First-principles data

interstitially incorporated Ge in amorphous W39Si23N38 (largest-void insertion with ionic relaxation, mean of the per-site values) was studied in DFT-r2SCAN (remark: not checked against measurements; a learned potential made the glass; the glass settled further at some sites), where its solution energy with bulk germanium as the reference state equals 0.97 eV.
Within HISS, the complex formed by a gallium vacancy defect and substitutional nitrogen on the oxygen site (v_Ga–N_O) in beta-gallia (with the Ga site 4-coordinated by O (⟨d⟩ = 1.84 Å) and the O site 3-coordinated by Ga (⟨d⟩ = 1.87 Å), net spin moment 1 μ_B at q = -1, 0 μ_B at q = -2, q = -1 metastable) (remark: one charge is never the lowest (negative U); the host also self-traps holes; such barriers missed their lab check, and real ones can be far lower) is found to have an E_b (Marcus), hole capture, q = -2 of 0.18 eV.
Within rev-vdW-DF2, the band of the Mo-F stretch of F bonded to Mo (one mode per cell) at the reacting site after the step MoF6 → MoF5* + F* on bare W(110) (1.1 nm² cell) (remark: the product may have lower forms) is found to have an average length of the bonds undergoing the stretching vibration of 1.913 Å.
the bimolecular gas-phase insertion step SiHCl + MoO2Cl2 → MoO2(SiHCl2)Cl was studied in ωB97X-D3(BJ) (remark: a species has a lower, rearranged form), where its entropy of reaction at 298 K and 1 bar equals -161.2 J/(mol K) and its ΔZPVE from reactants to products equals 9.6 kJ/mol.
a single W adatom on Al(111) with 0.25 ML Ru substituted into the top layer was studied in transition-state theory on r²SCAN+rVV10 (remark: not checked against measurements; the adatom is metastable, as it's lower once it enters or rearranges the surface; a lower route may have been missed; the adatom is partly embedded, or the surface buckles under it; probably depends on the cell's size; functionals disagree on its spin; the added element's arrangement is assumed; the prefactor is assumed, and may be tenfold off), where its k_ex per path, adatom ↔ surface atom (T = 25 °C) equals 1.7e+10 s⁻¹, its k_ex per path, adatom ↔ surface atom (T = 100 °C) equals 5.4e+10 s⁻¹ and its k_ex per path, adatom ↔ surface atom (T = 250 °C) equals 2.1e+11 s⁻¹.
Within DFT-r2SCAN, a Ga atom (bonded to 4 O; 3.24 Å from the defect) at an O vacancy holding two H (charge +2; as one H on metal and a hydroxyl; the missing O was bonded to 1 In and 2 Ga; nearest metals Ga at 1.8 Å, In at 2.2 Å, Ga at 2.5 Å, Ga at 3.4 Å and Ga at 3.8 Å) in a-In–Ga–Zn–O with cation ratio In:Ga:Zn = 2:3:1 (remark: such values missed their lab check; a learned potential made the glass) is found to have a gallium-71 quadrupolar coupling C_Q of 7.1 MHz and an asymmetry parameter of the nuclear quadrupole interaction of 0.12.
Within transition-state theory on r²SCAN+rVV10, an isolated Zr adatom at the A step of stepped Os(0001) (square microfacet) (remark: this method missed its lab check on barriers) is found to have a single-path rate of terrace migration by hopping at 25 °C of 690000 s⁻¹, a single-path rate of terrace migration by hopping at 100 °C of 1.4e+07 s⁻¹, a single-path rate of terrace migration by hopping at 250 °C of 4.6e+08 s⁻¹ and a single-path rate of terrace migration by hopping at 400 °C of 3.2e+09 s⁻¹.
Within DFT-r2SCAN, V_Si near the interface of SiO2 on strain-relaxed Si0.5Ge0.5(001) (in the Si0.5Ge0.5, 4.9 Å away from interface 2, site bonded to 2 germanium and 2 silicon atoms) (remark: one site in one model; shallow levels aren't counted; the defect moves or rebonds away from this site; its rebonding leaves an atom further out short of a bond) is found to have a charge state with minimum formation energy at the Si0.5Ge0.5 VBM of 0.00 e and a stable charge state at the CBM of Si0.5Ge0.5 of -2 e.
Within DFT-r2SCAN, a Ga atom (bonded to 4 O; 3.57 Å from the defect) at interstitial H (charge -1; as H on metal; nearest metals Ga at 1.5 Å, Zn at 2.8 Å, Zn at 2.9 Å, Ga at 3.1 Å and Ga at 3.2 Å) in amorphous Ga-Zn oxide (Ga:Zn = 1:1) (remark: such values missed their lab check; a learned potential made the glass; usually not the lowest form at this charge) is found to have a gallium-71 quadrupolar coupling C_Q of 27.9 MHz and an asymmetry parameter of the nuclear quadrupole interaction of 0.48.
An In atom (bonded to 5 O at 2.07 to 2.24 Å; 3.1 Å from the defect's centre; 3.3 Å into the amorphous In2O3 from the interface) at an O vacancy with added N (charge +4; spin moment 1 μB; 0.3 Å into the amorphous In2O3 from the interface) in a stack of a-HfO2/a-In2O3 stack was studied in HSE06 ΔSCF (remark: atoms' shifts narrowly missed their lab check; one small model of the interface; the mean of any spin-split line; includes a wider rearrangement of the stack; atoms move off their sites), where its E_B − ⟨E_B⟩ for In 3d (average taken inside the amorphous In2O3 without the defect) equals 0.41 eV.
CH adsorbed on Rh(211) already carrying 5.6 C adatoms per square nanometre (periodic surface cell of 1.07 square nanometres) was studied in rev-vdW-DF2 (remark: this method missed its lab check on clean surfaces; the layer rearranges into a lower form than its reference), where its formation energy referenced to gas-phase CH4 and H2 equals 0.71 eV and its ΔE_ads relative to the clean surface (positive = weaker adsorption) equals 0.18 eV.
Within DFT-PBEsol, t-ZrO2 (P42/nmc) co-doped on the anion sublattice with 1.56% N and 1.56% Cl (fully relaxed Zr32O62NCl supercell) (remark: not checked against measurements; the tetragonal cell has distorted in this method) is found to have a theoretical E_gap (counting any defect levels) of 3.71 eV.
Substitutional gold on the germanium site (Au_Ge) in zincblende Ge0.5Si0.5 (space group F-43m) (ordered model, q = +1, n_def = 1×10²⁰ cm⁻³, without phonon-carrier scattering) was studied in r²SCAN + T-matrix and Boltzmann transport (remark: this method missed its lab check on dopants that give free carriers; rough, as its electronic state depends on the k-points; the real, disordered material conducts heat much less well), where its ⟨τ_ph-def⁻¹⟩ at 0.5 THz equals 1.3 ns⁻¹, its ⟨τ_ph-def⁻¹⟩ at 1 THz equals 130 ns⁻¹, its ⟨τ_ph-def⁻¹⟩ at 1.5 THz equals 190 ns⁻¹, its ⟨τ_ph-def⁻¹⟩ at 2 THz equals 220 ns⁻¹, its ⟨τ_ph-def⁻¹⟩ at 3 THz equals 110 ns⁻¹ and its ⟨τ_ph-def⁻¹⟩ at 4 THz equals 96 ns⁻¹.
Within ωB97M-V/SMD//B3LYP-D4 with no outer waters, aqueous [TaO(C2H3O2)(OH)4]²⁻ (distorted octahedral, singlet, ligand bound by 1 carboxyl O; ligand, in any protonation state: acetate) is found to have an energy of the highest occupied molecular orbital of -9.804 eV, an E(LUMO) (may correspond to a diffuse state) of 0.963 eV, an implicit-solvent free energy of solvation of -878.9 kJ/mol and a dipole moment (origin at the center of mass) of 10.33 D.
Within DFT-r2SCAN, an O atom (bonded to 1 Ga and 2 Zn; 3.51 Å from the defect) at interstitial H (charge -1; as a hydroxyl; nearest metals Ga at 2.4 Å, Zn at 2.5 Å, Zn at 3.1 Å, Ga at 3.1 Å and Zn at 3.2 Å) in amorphous gallium-zinc oxide (2:1 Ga:Zn) (remark: not checked against measurements; a learned potential made the glass; it may ionize in a larger cell; metals trap two of the electrons; without the cell's charged background, about 0.2 eV higher per unit of positive charge; with the core hole its sign may differ) is found to have an O 1s XPS binding energy shift (initial-state approximation) referenced to the mean of all O sites in the defect-free film of -0.73 eV and an initial-state ΔBE(O 1s) vs. the same atom without the defect of -0.39 eV.
the elementary step *N2H4 → 2 *NH2 on Ir(211) in the presence of 1.8 preadsorbed CH2CHCH2 species per nm² (periodic surface cell of 1.09 square nanometres) was studied in rev-vdW-DF2 (remark: not checked against measurements), where its ΔE_r (each adsorbed species calculated separately) equals -2.49 eV.